DFT results

- chlorine-on-oxygen substitutional defect in amorphous indium-gallium-zinc oxide (In:Ga:Zn molar ratio of 2:1:2), parent site O, CN = 3: Zn (1.98 Å), In (2.08 Å), In (2.09 Å): DD-PBE0 (remark: a learned potential made the glass; not checked against measurements; one site in one model) Fermi level, counted upwards from the conduction band minimum, at which the ion takes two electrons and parts into a neutral O vacancy and a distant ion (charge +1) -0.02 eV
- F_O defect in a-Ga-Zn-O (Ga/Zn = 5/1), site mean: HSE06 (remark: a learned potential made the glass; not checked against measurements) Fermi level, counted upwards from the conduction band minimum, at which the ion takes two electrons and parts into a neutral O vacancy and a distant ion (charge +1) -0.09 eV
- F_O defect in a-Ga-Zn-O (Ga/Zn = 1/1), at an O site with original bond lengths of 1.84 and 1.86 Å (Ga–O) and 1.94 Å (Zn–O): HSE06 (remark: a learned potential made the glass; not checked against measurements; one site in one model) Fermi level, counted upwards from the conduction band minimum, at which the ion takes two electrons and parts into a neutral O vacancy and a distant ion (charge +1) 0.09 eV
- F_O defect in a-In-Ga-O (In/Ga = 2/1), parent site O, CN = 3: Ga (1.90 Å), In (2.03 Å), In (2.18 Å): HSE06 (relaxed in HSE06) (remark: a learned potential made the glass; not checked against measurements; one site in one model) Fermi level, counted upwards from the conduction band minimum, at which the ion takes two electrons and parts into a neutral O vacancy and a distant ion (charge +1) 0.92 eV